Simulation summary

CuN<sub>3</sub>Pr<sub>3</sub> [P4/mmm, #123]
functional: r2SCAN+rVV10
volume: 17.0 Å³/atom

Cu2InBSe4 [I-42m], (001) surface
functional: r2SCAN
surface energy: 0.40 J/m2

PbS<sub>4</sub>Tl<sub>2</sub>Zr [C2/c, #15]
functional: DD-r2SCANH with spin-orbit coupling
calculated band gap: 1.45 eV

AsGaMg<sub>2</sub>N<sub>4</sub> [Pmn2<sub>1</sub>, #31]
functional: HSE06
volume: 11.7 Å³/atom

Cs3Mn3V4O16 [P-1]
functional: r2SCAN+U
remark: without scattering by spins
lattice thermal conductivity along a at 300 K by the Boltzmann equation in r2SCAN+U: 1.09 W/(m K)
lattice thermal conductivity along b at 300 K by the Boltzmann equation in r2SCAN+U: 1.08 W/(m K)
lattice thermal conductivity along c at 300 K by the Boltzmann equation in r2SCAN+U: 0.40 W/(m K)
lattice thermal conductivity in its best direction at 300 K by the Boltzmann equation in r2SCAN+U: 1.28 W/(m K)
mean lattice thermal conductivity with one isotope of each element at 300 K by the Boltzmann equation in r2SCAN+U: 0.87 W/(m K)

Li11ZrAs5 [Cm]
functional: HSE06
calculated band gap: 1.32 eV

Cd<sub>2</sub>MgS<sub>3</sub> [Cmc2<sub>1</sub>, #36]
functional: Boltzmann equation in r2SCAN+rVV10
share of the lattice thermal conductivity that is tunnelling between modes at 300 K by the Boltzmann equation in r2SCAN: 1.32 %
ratio of the best direction's lattice thermal conductivity to the worst's at 300 K by the Boltzmann equation in r2SCAN: 1.23
lattice thermal conductivity in its worst direction at 300 K by the Boltzmann equation in r2SCAN: 5.64 W/(m K)
mean width of the phonons, as a share of their frequency, at 300 K by the Boltzmann equation in r2SCAN: 1.31 %
mean lattice thermal conductivity in r2SCAN with dispersion forces at 300 K: 6.2 W/(m K)

CuTe<sub>4</sub>Zn<sub>3</sub> [P-43m, #215]
functional: Ziman's formula (on r2SCAN's electron-phonon coupling, with PBEsol's spin-orbit correction)
rise of the phonon-limited resistivity with temperature at 300 K in r2SCAN, with any correction for spin-orbit coupling: 0.351 % per K